Calculated properties

Within r2SCAN+rVV10, HgRuCl6 (C2/m, monoclinic) is found to have a cell volume per atom of 25 Å3/atom.
Within r2SCAN+U, UNb2O6 (C2/m, monoclinic) is found to have a cell volume per atom of 13 Å3/atom.
Within r2SCAN+rVV10, Ba7AgBi2O2 (I4/mmm, tetragonal) is found to have a cell volume per atom of 35 Å3/atom.
Within r²SCAN, Y2NiPtC (P4/mmm, tetragonal) is found to have a cell volume per atom of 18 Å3/atom.